Within r2SCAN-D4//ωB97X-D3(BJ), the gas-phase dissociative ionization e⁻ + Ti(iPr)Cl3 → TiCl3 + iPr⁺ + 2 e⁻ (remark: not checked against measurements) is found to have a thermodynamic energy threshold E$_{thr}$ at 0 K of 9.47 eV.